Calculated properties

AlZn$_{3}$ (space group No. 166)
functional: r2SCAN
net magnetization: 0.00 μB per atom

BiSrO$_{2}$Br (space group No. 123)
functional: r2SCAN+rVV10
density: 6.58 g/cm³
cohesion energy: 4.43 eV per atom

W$_{2}$ScO$_{6}$ (space group No. 136)
functional: HSE06
computed band gap: 0.00 eV

FeNaP (space group No. 129)
functional: r2SCAN
bulk modulus B$_{0}$: 52 GPa